DFT results

V2Sn3S8Se2 in P3m1, +1.5% biaxial strain in the (0001) plane / PBE+D3(BJ) / out-of-plane strain normal to (0001) -1.729 %
MnFePtCo9 in P3m1, +2% (0001) biaxial strain / PBE / out-of-plane strain normal to (0001) -1.155 %
TaNbWC3 in P3m1, -0.5% (0001) biaxial strain / r2SCAN / out-of-plane strain normal to (0001) 0.431 %
hexagonal diamond Si in P63/mmc, -2.25% (0001) biaxial strain / PBEsol / out-of-plane strain normal to (0001) 0.893 %
Cd8SSe4Te3 in P3m1, +1% (0001) biaxial strain / PBE / out-of-plane strain normal to (0001) -0.828 %
Hf2WMo2C5 in R-3m, -1% (0001) biaxial strain / PBEsol / out-of-plane strain normal to (0001) 0.870 %
HfSn3S2Se6 in P3m1, -0.8% (0001) biaxial strain / PBE+D3(BJ) / out-of-plane strain normal to (0001) 0.614 %
Pt3S2Se4 in P3m1, +0.5% biaxial strain in the (0001) plane / PBE+D3(BJ) / out-of-plane strain normal to (0001) -0.729 %
ZrCo6Ge6 in P6/mmm, +1.5% (0001) biaxial strain / PBE / out-of-plane strain normal to (0001) -0.810 %
ordered Ge2.5Si0.5N4 in R-3m, +1.5% (0001) biaxial strain / PBE / out-of-plane strain normal to (0001) -0.371 %
Hf2ZrSe3Te3 in P3m1, +1% (0001) biaxial strain / PBE+D3(BJ) / out-of-plane strain normal to (0001) -0.420 %
1T-SnSe2, +3% (0001) biaxial strain / PBE+D3(BJ) / out-of-plane strain normal to (0001) -4.109 %
ordered Sn0.125Si0.375Ge0.5 in P3m1, +2.4% (0001) biaxial strain / PBE / out-of-plane strain normal to (0001) -0.635 %
Lu2Ni12P7 in P-6, +3% (0001) biaxial strain / PBEsol / out-of-plane strain normal to (0001) -3.237 %
CdZn5O6 in P3m1, -1% biaxial strain in the (0001) plane / PBE / out-of-plane strain normal to (0001) 0.893 %
CuPt-ordered InP0.5As0.5, +2% (0001) biaxial strain / PBEsol / out-of-plane strain normal to (0001) -1.208 %
W2Mo2SeTe7 in P3m1, +1% biaxial strain in the (0001) plane / rev-vdW-DF2 / out-of-plane strain normal to (0001) -0.520 %
ordered Sc0.8In0.2N in R-3m, +1.6% (0001) biaxial strain / PBE / out-of-plane strain normal to (0001) -0.735 %
layered LiNiO2 in R-3m, +1.5% biaxial strain in the (0001) plane / PBE / out-of-plane strain normal to (0001) -0.949 %
Nb2VN3 in P-6m2, +2.4% (0001) biaxial strain / r2SCAN / out-of-plane strain normal to (0001) -0.731 %
LaYO3 in P3m1, +1.2% (0001) biaxial strain / PBE / out-of-plane strain normal to (0001) -1.345 %
Zr5Sn3Se in P63/mcm, -1.6% (0001) biaxial strain / PBEsol / out-of-plane strain normal to (0001) 1.075 %
Hf2Ru2AsP in P-6, -2% (0001) biaxial strain / LDA / out-of-plane strain normal to (0001) 2.062 %
hexagonal Gd2O3, -0.5% (0001) biaxial strain / PBEsol / out-of-plane strain normal to (0001) 0.560 %
MgZn5O6 in P3m1, -1% (0001) biaxial strain / PBEsol / out-of-plane strain normal to (0001) 1.027 %
Hf5NbC3N3 in P3m1, +1% biaxial strain in the (0001) plane / PBE / out-of-plane strain normal to (0001) -0.658 %
InGa3S4 in P3m1, -1% biaxial strain in the (0001) plane / r2SCAN+D3(BJ) / out-of-plane strain normal to (0001) 0.541 %
NbV2MoS6 in R3, +1.5% (0001) biaxial strain / PBEsol / out-of-plane strain normal to (0001) -1.675 %
CdCl2-type NiCl2 in R-3m, -2% (0001) biaxial strain / PBE+D3(BJ) / out-of-plane strain normal to (0001) 1.337 %
Fe2Ni3 in R-3m, +0.75% (0001) biaxial strain / PBEsol / out-of-plane strain normal to (0001) -0.421 %
ordered Hf0.8Zr0.2C in R-3m, +2% (0001) biaxial strain / PBE / out-of-plane strain normal to (0001) -1.064 %
WS2 in P63/mmc, -1.5% (0001) biaxial strain / PBE+D3(BJ) / out-of-plane strain normal to (0001) 0.497 %